First-principles data

Task: estimate the r2SCAN result for Mn₄NbW [F4̄3m].
Answer: D(E) averaged from about 0.4 eV below to about 0.4 eV above E<sub>F</sub> 0.994 states/eV per atom, spin polarization around the Fermi energy 37.99 % and largest atomic spin magnetic moment 1.901 μB

Q: What does r2SCAN give for monoclinic Mn<sub>2</sub>FeGaC [No. 10]?
A: The D(E) averaged from about 0.4 eV below to about 0.4 eV above E<sub>F</sub> is 0.450 states/eV per atom, the spin polarization around the Fermi energy is -27.24 % and the largest atomic spin magnetic moment is 3.136 μB.

Q: What does r2SCAN+rVV10 give for an As<sub>Ge</sub> center (site 3 of 7) in monoclinic Sn<sub>3</sub>Ge<sub>7</sub>Si<sub>2</sub> [No. 8] (on 1 of 21 sublattice sites)?
A: The D(E) averaged from about 0.4 eV below to about 0.4 eV above E<sub>F</sub> is 0.154 states/eV per atom.

Task: estimate the HISS result for a Gd<sub>La</sub> center in orthorhombic La<sub>2</sub>Ir<sub>4</sub>GaSi<sub>3</sub> [No. 21] (on 1 of 6 sublattice sites).
Answer: D(E) averaged from about 0.4 eV below to about 0.4 eV above E<sub>F</sub> 0.416 states/eV per atom, spin polarization around the Fermi energy -1.75 %, net magnetic moment of the simulation cell (spin only) 7.575 μB and largest atomic spin magnetic moment 7.143 μB